As4 Cd2 In1 V1 (I4̄, tetragonal), W dopant on a vanadium site, 1-in-4 replacement; DFT (LDA) (remark: doubtful: it includes the strain energy of another functional's geometry); substitution energy: 1.07 eV
Ba2Mg6Ge3 (P31m), neutral Mg vacancy (10-fold site), 33-atom cell, from the pure elements; r²SCAN+rVV10; defect formation energy: 1.26 eV
Ge2 S2 Se8 Sn3 (P3̄m1, trigonal), Cl dopant on a S site, 1-in-6 replacement; HSE06+D3(BJ); substitution energy: 0.20 eV
Ba2HgSb2 (Cmc21), neutral Sb vacancy (6-fold site), 30-atom cell; DFT-HSE06; calculated gap between filled and empty levels: 0.000 eV
In1 Mg1 N2 Ti4(112̄0) surface (P6̄m2, hexagonal), slab thickness = 4.6 Å; DFT-PBEsol; density of states within about 0.2 eV of the Fermi level: 0.745 states/eV per atom
CsCl-type TmCd (Pm-3m); DFT-PBEsol; net moment: 0.64 μB per atom
Ba2SrS3 (Immm), (100) surface, 11.0 Å film; DFT (LDA); calculated smallest direct gap: 1.578 eV
Au1 Cu4 Sc5 (P4/mmm, tetragonal); PET-OMAD-S (machine-learned potential); shear modulus (Hill average): 41.20 GPa; Young's modulus (Hill average): 107.8 GPa; elastic constant C11: 129.9 GPa; elastic constant C12: 74.58 GPa; elastic constant C13: 76.35 GPa; elastic constant C33: 130.0 GPa